DFT results

We ran evGW0@PBEsol on LaPbSbO6 [P312] (at 5 GPa) and found that its calculated band gap is 4.0 eV.